Calculated properties

* InGaZnO<sub>4</sub> in a low-density amorphous state at 4.75 g/cm³, O atom (bonded to 1 In and 2 Ga; 3.53 Å from the defect) at an O vacancy holding one H (charge +1; as H on metal; the missing O was bonded to 1 In, 1 Ga and 1 Zn; nearest metals In at 2.0 Å, Zn at 2.0 Å, Ga at 3.4 Å, In at 3.6 Å and Zn at 4.1 Å): r2SCAN meta-GGA (remark: not checked against measurements; a learned potential made the glass; without the cell's charged background, about 0.2 eV higher per unit of positive charge; with the core hole its sign may differ) initial-state O 1s binding-energy shift (relative to its element's mean in the defect-free film) 0.15 eV, initial-state O 1s binding-energy shift (relative to the same atom without the defect) 0.07 eV